Simulation summary

1. CsCl-type LaAg (Pm-3m): DFT (r2SCAN) ε″ (interband, 0.5 eV) 28, ε″ (interband, 0.75 eV) 26, ε″ (interband, 1 eV) 21, ε″ (interband, 1.25 eV) 18, ε″ (interband, 1.5 eV) 15, ε″ (interband, 2 eV) 12
2. Sc4ZrNi (P4/mmm): DFT (r2SCAN) ε″ (interband, 3 eV) 11, ε″ (interband, 5 eV) 6.6
3. WMo2Ga8 (C2/m): DFT (r2SCAN) ε″ (interband, 3 eV) 21, ε″ (interband, 5 eV) 21
4. ScAuAs2 (P4/nmm): DFT (r2SCAN) ε″ (interband, 3 eV) 18, ε″ (interband, 5 eV) 7.8
5. SrRh3 (R-3m): DFT (r2SCAN) ε″ (interband, 3 eV) 11, ε″ (interband, 5 eV) 5.6
6. Sr2AuGa2 (C2/m): DFT (r2SCAN) ε″ (interband, 3 eV) 3.8, ε″ (interband, 5 eV) 5.4
7. MgRh3Zn2 (P4/mmm): DFT (r2SCAN) ε″ (interband, 0.5 eV) 46, ε″ (interband, 0.75 eV) 23, ε″ (interband, 1 eV) 16, ε″ (interband, 1.25 eV) 11, ε″ (interband, 1.5 eV) 8.1, ε″ (interband, 2 eV) 9.9
8. Pd2AgCd3 (P4/mmm): DFT (r2SCAN) ε″ (interband, 0.5 eV) 60, ε″ (interband, 0.75 eV) 26, ε″ (interband, 1 eV) 14, ε″ (interband, 1.25 eV) 7.7, ε″ (interband, 1.5 eV) 5.4, ε″ (interband, 2 eV) 5.2
9. Pd6Au5S (Immm): DFT (r2SCAN) ε″ (interband, 0.5 eV) 69, ε″ (interband, 0.75 eV) 57, ε″ (interband, 1 eV) 42, ε″ (interband, 1.25 eV) 35, ε″ (interband, 1.5 eV) 32, ε″ (interband, 2 eV) 20
10. BaPdAuBi2 (P21/m): r2SCAN+rVV10 ε″ (interband, 0.5 eV) 74, ε″ (interband, 0.75 eV) 42, ε″ (interband, 1 eV) 30, ε″ (interband, 1.25 eV) 21, ε″ (interband, 1.5 eV) 14, ε″ (interband, 2 eV) 13
11. BaMgInAl2 (Imm2): DFT (r2SCAN) ε″ (interband, 0.5 eV) 29, ε″ (interband, 0.75 eV) 31, ε″ (interband, 1 eV) 26, ε″ (interband, 1.25 eV) 23, ε″ (interband, 1.5 eV) 21, ε″ (interband, 2 eV) 26
12. Ba2Cu2Zn3 (C2/m): DFT (r2SCAN) ε″ (interband, 3 eV) 8.6, ε″ (interband, 5 eV) 4.0
13. ZrNi2Au (I-4m2): DFT (r2SCAN) ε″ (interband, 0.5 eV) 0.22, ε″ (interband, 0.75 eV) 4.6, ε″ (interband, 1 eV) 16, ε″ (interband, 1.25 eV) 19, ε″ (interband, 1.5 eV) 22, ε″ (interband, 2 eV) 29
14. La2ZnAl (Pmm2): DFT (r2SCAN) ε″ (interband, 3 eV) 13, ε″ (interband, 5 eV) 5.7
15. Ba2AgZn6Ga (C2/m): DFT (r2SCAN) ε″ (interband, 3 eV) 10, ε″ (interband, 5 eV) 4.2
16. LaNiSb2 (P4/nmm): DFT (r2SCAN) ε″ (interband, 0.5 eV) 77, ε″ (interband, 0.75 eV) 45, ε″ (interband, 1 eV) 26, ε″ (interband, 1.25 eV) 15, ε″ (interband, 1.5 eV) 12, ε″ (interband, 2 eV) 12
17. Ir5In3 (Cmmm): DFT (r2SCAN) ε″ (interband, 0.5 eV) 100, ε″ (interband, 0.75 eV) 62, ε″ (interband, 1 eV) 48, ε″ (interband, 1.25 eV) 43, ε″ (interband, 1.5 eV) 33, ε″ (interband, 2 eV) 20
18. Sr5Au6 (Cmmm): DFT (r2SCAN) ε″ (interband, 3 eV) 6.4, ε″ (interband, 5 eV) 4.5
19. Cu5SnP (P4/mmm): DFT (r2SCAN) ε″ (interband, 3 eV) 17, ε″ (interband, 5 eV) 7.4
20. Ca2Ni7P4 (Pmn21): DFT (r2SCAN) ε″ (interband, 3 eV) 8.8, ε″ (interband, 5 eV) 6.3
21. CaZn2Sn2 (P4/nmm): DFT (r2SCAN) ε″ (interband, 3 eV) 23, ε″ (interband, 5 eV) 4.9
22. ScTaFe4 (F-43m): DFT (r2SCAN) ε″ (interband, 0.5 eV) 29, ε″ (interband, 0.75 eV) 36, ε″ (interband, 1 eV) 39, ε″ (interband, 1.25 eV) 29, ε″ (interband, 1.5 eV) 36, ε″ (interband, 2 eV) 31
23. Mg2RhIn2 (I41/amd): DFT (r2SCAN) ε″ (interband, 0.5 eV) 63, ε″ (interband, 0.75 eV) 33, ε″ (interband, 1 eV) 25, ε″ (interband, 1.25 eV) 23, ε″ (interband, 1.5 eV) 20, ε″ (interband, 2 eV) 16
24. La3Pd3Au2 (P-62m): DFT (r2SCAN) ε″ (interband, 0.5 eV) 50, ε″ (interband, 0.75 eV) 60, ε″ (interband, 1 eV) 41, ε″ (interband, 1.25 eV) 22, ε″ (interband, 1.5 eV) 14, ε″ (interband, 2 eV) 10